First-principles data

At the r2SCAN level, Ti5C4O [R-3m] (remark: metallic, and in good metals electrons carry most of the heat) shows an electronic thermal conductivity by Wiedemann Franz at 300 K of 9.9 W/(m K), a bulk over shear modulus of 1.45, a longitudinal sound speed of 9.76 km/s, a transverse sound speed of 5.85 km/s, a mean sound speed of 6.47 km/s, a Debye temperature of 891 K and a minimum lattice thermal conductivity of 2.6 W/(m K).

According to r2SCAN, Fe5Pt3 [Cmmm] (remark: metallic, and in good metals electrons carry most of the heat) has an electronic thermal conductivity by Wiedemann Franz at 300 K (PBEsol) of 130 W/(m K), a bulk over shear modulus of 3.83, a longitudinal sound speed of 4.52 km/s, a transverse sound speed of 1.99 km/s, a mean sound speed of 2.25 km/s, a Debye temperature of 281 K and a minimum lattice thermal conductivity of 0.83 W/(m K).

According to r2SCAN, BaLaN4 [C2] (remark: metallic, and in good metals electrons carry most of the heat) has an electronic thermal conductivity by Wiedemann Franz at 300 K of 29 W/(m K), a bulk over shear modulus of 2.25, a longitudinal sound speed of 4.75 km/s, a transverse sound speed of 2.51 km/s, a mean sound speed of 2.81 km/s, a Debye temperature of 330 K and a minimum lattice thermal conductivity of 0.85 W/(m K).

At the r2SCAN level, hcp rhenium [P63/mmc] (remark: metallic, and in good metals electrons carry most of the heat) shows an electronic thermal conductivity by Wiedemann Franz at 300 K of 49 W/(m K), a bulk over shear modulus of 2.14, a longitudinal sound speed of 5.48 km/s, a transverse sound speed of 2.94 km/s, a mean sound speed of 3.28 km/s, a Debye temperature of 399 K and a minimum lattice thermal conductivity of 1.1 W/(m K). Experiment gives Re (P63/mmc) a longitudinal speed of sound of 5.3 km/s, a transverse speed of sound of 2930 m/s (hcp) and a Debye temperature of 415 K (hcp).

At the r2SCAN level, TiCu2 [P6/mmm] (remark: metallic, and in good metals electrons carry most of the heat) shows an electronic thermal conductivity by Wiedemann Franz at 300 K of 33 W/(m K), a bulk over shear modulus of 2.33, a longitudinal sound speed of 5.63 km/s, a transverse sound speed of 2.94 km/s, a mean sound speed of 3.29 km/s, a Debye temperature of 417 K and a minimum lattice thermal conductivity of 1.2 W/(m K).

At the r2SCAN level, SrPt4In [F-43m] (remark: metallic, and in good metals electrons carry most of the heat) shows an electronic thermal conductivity by Wiedemann Franz at 300 K of 24 W/(m K), a bulk over shear modulus of 3.21, a longitudinal sound speed of 3.80 km/s, a transverse sound speed of 1.79 km/s, a mean sound speed of 2.01 km/s, a Debye temperature of 225 K and a minimum lattice thermal conductivity of 0.58 W/(m K).

At the r2SCAN level, MgTiRuRh [F-43m] (remark: metallic, and in good metals electrons carry most of the heat) shows an electronic thermal conductivity by Wiedemann Franz at 300 K of 65 W/(m K), a bulk over shear modulus of 2.24, a longitudinal sound speed of 6.02 km/s, a transverse sound speed of 3.18 km/s, a mean sound speed of 3.56 km/s, a Debye temperature of 435 K and a minimum lattice thermal conductivity of 1.2 W/(m K).

At the r2SCAN level, MnPd7Ge2 [I4/mmm] (remark: metallic, and in good metals electrons carry most of the heat) shows an electronic thermal conductivity by Wiedemann Franz at 300 K (PBEsol) of 49 W/(m K), a bulk over shear modulus of 3.06, a longitudinal sound speed of 4.76 km/s, a transverse sound speed of 2.27 km/s, a mean sound speed of 2.55 km/s, a Debye temperature of 303 K and a minimum lattice thermal conductivity of 0.82 W/(m K).